[optB88-vdW//rev-vdW-DF2] elementary step CHC(C)O* + O* → CC(C)O* + OH* on Ru(10-15) (remark: the same calculation in rev-vdW-DF2 missed its lab check): activation energy relative to the separately adsorbed reactants = 1.76 eV
[optB88-vdW//rev-vdW-DF2] the reaction CCHCHCHCHCC* + O* → CCCHCHCHCC* + OH* on Mo(110) (remark: the same calculation in rev-vdW-DF2 missed its lab check): activation energy relative to the separately adsorbed reactants = 2.08 eV